First-principles data

We ran r2SCAN+rVV10 on a neutral S vacancy defect in bismuth copper sulfide (Bi5CuS8) (#5) (S-rich) and found that its formation energy is 1.7 eV.
We ran r2SCAN+rVV10 on a neutral In vacancy in BiInO2 (R-3m) (In-rich) and found that its formation energy is 3.5 eV.
We ran r2SCAN on a neutral O vacancy defect in barium lanthanum gallium oxide (BaLaGaO4) (#19) (O-rich) and found that its formation energy is 4.7 eV.
We ran r2SCAN on a neutral O vacancy defect in indium aluminum oxide (InAlO3) (#194) (O-rich) and found that its formation energy is 5.0 eV.
We ran r2SCAN on a neutral Al vacancy in T2-MgAl2C2 (P-3m1) (Al-rich) and found that its formation energy is 4.6 eV.
We ran r2SCAN on a neutral Sr vacancy defect in strontium gold germanide (SrAu2Ge2) (#139) (Sr-rich) and found that its formation energy is 3.8 eV.
We ran r2SCAN on a neutral Bi vacancy defect in rubidium strontium bismuth oxide (RbSr2BiO5) (#62) (Bi-rich) and found that its formation energy is 6.7 eV.
We ran r2SCAN+rVV10 on a neutral S vacancy defect in S3 Sb1 Sc1 (#11) (S-rich) and found that its formation energy is 2.3 eV.
We ran r2SCAN+rVV10 on a neutral Ag vacancy in Ag2TeSe3 (Cc) (Ag-rich) and found that its formation energy is 0.4 eV.
When a neutral La vacancy defect in F1 La1 Se1 (#194) (La-rich) is calculated with r2SCAN, the formation energy is 11.2 eV.
We ran r2SCAN on a neutral Ni vacancy in L10 NiPt (P4/mmm) (Ni-rich) and found that its formation energy is 1.1 eV.
We ran r2SCAN on a neutral N vacancy in ScHf5N5 (C2/m) (N-rich) and found that its formation energy is 4.0 eV.